Calculations on trigonal Ge$_{2}$SbAuTe$_{5}$ in P3m1, No. 156 with PBEsol yield a calculated bandgap energy of 0.00 eV.
With PBEsol, we obtain for trigonal GaAlN$_{2}$ in P3m1, No. 156 a calculated bandgap energy of 2.74 eV.
Calculations on monoclinic Nb$_{2}$AsP in Pc, No. 7 (under uniaxial strain of -1.5% in the [100] direction) with MS2 yield a calculated bandgap energy of 0.00 eV.
With revPBE, we obtain for rutile HfO$_{2}$ (under uniaxial strain of +1% in the [110] direction) a calculated bandgap energy of 4.12 eV. As measured, unstrained HfO2 (monoclinic, P21/c) has a band gap of 5.7 eV.